Computed values

DFT (r2SCAN) run on Sr2RuCu3Ge4 in P-4m2 finished: average partial charge on strontium by Bader partitioning = 1.38 e, average partial charge on ruthenium by Bader partitioning = -0.53 e, average partial charge on copper by Bader partitioning = -0.24 e, average partial charge on germanium by Bader partitioning = -0.38 e
r2SCAN+rVV10 run on Au2TeSe in Cm finished: average partial charge on gold by Bader partitioning = -0.07 e, average partial charge on tellurium by Bader partitioning = 0.32 e, average partial charge on selenium by Bader partitioning = -0.18 e